DFT results

r²SCAN run on tritungsten carbide in Pnma, #62 finished: DOS near E_F (about ±0.4 eV) = 0.397 states/eV per atom
GGA-PBEsol run on Zr3VN4 in Pm-3m, +1% biaxial strain in the (001) plane, other dimensions held finished: DOS near E_F (about ±0.4 eV) = 0.304 states/eV per atom, highest spin moment of any atom = 1.867 μB
r²SCAN run on PtS2 in Pa-3 finished: DOS near E_F (about ±0.4 eV) = 0.612 states/eV per atom
LDA run on WReO6 in P4/mmm, #123 (remark: doubtful) finished: DOS near E_F (about ±0.4 eV) = 0.162 states/eV per atom
LDA run on Sn3V2S2Se8 in P3m1, #156 finished: DOS near E_F (about ±0.4 eV) = 0.454 states/eV per atom, spin polarization around the Fermi energy = 60.37 %, highest spin moment of any atom = 1.221 μB
GGA-PBEsol run on Sb4Al2N3As3 in P3m1, #156 finished: DOS near E_F (about ±0.4 eV) = 0.380 states/eV per atom
GGA-PBE run on HfNb3N4 in C2/c finished: DOS near E_F (about ±0.4 eV) = 0.310 states/eV per atom, energy per atom referenced to the Imm2 atomic arrangement = -6.455 meV/atom
GGA-PBEsol run on Mn2FeTe3 in R-3c, #167, at p = 8 GPa finished: DOS near E_F (about ±0.4 eV) = 0.988 states/eV per atom
LDA run on Mg4VN4 in P-43m, no spin (remark: doubtful) finished: DOS near E_F (about ±0.4 eV) = 0.421 states/eV per atom
LDA run on InB7N8 in Imm2, #44 finished: DOS near E_F (about ±0.4 eV) = 0.042 states/eV per atom
GGA-PBEsol run on manganese monotelluride in Cmcm, #63 (remark: doubtful) finished: DOS near E_F (about ±0.4 eV) = 0.579 states/eV per atom
GGA-PBE run on TiTaNbCo9 in Amm2, -2% uniaxial strain along [100] (remark: doubtful: the cells may be in different spin or electronic states, so their differences needn't come from the stated change) finished: DOS near E_F (about ±0.4 eV) = 1.189 states/eV per atom, highest spin moment of any atom = 0.000 μB, E_strain = -3.145 meV/atom, uniaxial stress (+ tensile, − compressive) = -4.255 GPa
PBE+D3(BJ) run on NbW3S8 in Pmm2, #25, (010) plane strained biaxially by +0.5% (remark: doubtful) finished: DOS near E_F (about ±0.4 eV) = 0.229 states/eV per atom
optB88-vdW run on WMo3N4 in P3m1, #156 finished: DOS near E_F (about ±0.4 eV) = 0.384 states/eV per atom
GGA-PBEsol run on Nb3WO8 in C2/m, #12, uniaxially strained by -1.5% along [010] (remark: doubtful: the average over energy may be far from the value at the Fermi level itself, and can even change the other way) finished: DOS near E_F (about ±0.4 eV) = 0.426 states/eV per atom
GGA-PBEsol run on Ti2TaNbB8 in Pmmm, +1.5% biaxial strain in the (100) plane finished: DOS near E_F (about ±0.4 eV) = 0.259 states/eV per atom, E_strain = 7.723 meV/atom, ⟨σ_∥⟩ (tension positive) = 9.400 GPa
LDA run on Fe2PtNi9 in P4/mmm, +2% uniaxial strain along [100] finished: DOS near E_F (about ±0.4 eV) = 1.142 states/eV per atom, spin polarization around the Fermi energy = -50.87 %, highest spin moment of any atom = 2.781 μB
RPBE run on Hf6TaB7 in C2/m, on the lattice of Hf6TaC7 finished: DOS near E_F (about ±0.4 eV) = 0.433 states/eV per atom
rSCAN run on TaW2Mo3N6 in P3m1, +1.5% biaxial strain in the (11-20) plane finished: DOS near E_F (about ±0.4 eV) = 0.647 states/eV per atom
GGA-PBEsol run on WSeO6 in P6/mmm, #191 (remark: doubtful) finished: DOS near E_F (about ±0.4 eV) = 0.235 states/eV per atom
GGA-PBEsol run on TiVO4 in Pc, #7 (remark: doubtful: the average over energy may be far from the value at the Fermi level itself, and can even change the other way) finished: DOS near E_F (about ±0.4 eV) = 0.381 states/eV per atom
PW91 run on Pd4Se3S5 in R3, #146, (0001) plane strained biaxially by -0.8% finished: DOS near E_F (about ±0.4 eV) = 0.579 states/eV per atom
GGA-PBE run on Hf3Ti3Al6C10 in P3m1, #156, at p = 10 GPa finished: DOS near E_F (about ±0.4 eV) = 0.113 states/eV per atom
GGA-PBE run on Hf2ZrNbO8 in Pmm2, #25, uniaxially strained by +1.2% along [001] (remark: doubtful) finished: DOS near E_F (about ±0.4 eV) = 0.259 states/eV per atom
PBEsol+D3(BJ) run on As2AlB3N6 in P3m1 finished: DOS near E_F (about ±0.4 eV) = 0.183 states/eV per atom
r²SCAN run on MoNb2N3 in P4/mmm, #123 finished: DOS near E_F (about ±0.4 eV) = 0.504 states/eV per atom
r²SCAN run on TaSSe in R3m, #160 finished: DOS near E_F (about ±0.4 eV) = 0.444 states/eV per atom
GGA-PBE run on InGaTeSe in P2/m, at 2 GPa finished: DOS near E_F (about ±0.4 eV) = 0.383 states/eV per atom
r²SCAN run on Re4SeTe7 in P3m1, #156 finished: DOS near E_F (about ±0.4 eV) = 0.756 states/eV per atom
GGA-PBE run on V2Al5 in P4/mbm, #127, (001) plane strained biaxially by +1% finished: DOS near E_F (about ±0.4 eV) = 0.613 states/eV per atom
GGA-PBE run on ZrNbTi2O8 in C222, #21, (010) plane strained biaxially by +2.4% (remark: doubtful: the average over energy may be far from the value at the Fermi level itself, and can even change the other way) finished: DOS near E_F (about ±0.4 eV) = 0.348 states/eV per atom
GGA-PBE run on CoNiSi4 in C2/m, #12 (remark: doubtful: the average over energy may be far from the value at the Fermi level itself, and can even change the other way) finished: DOS near E_F (about ±0.4 eV) = 0.177 states/eV per atom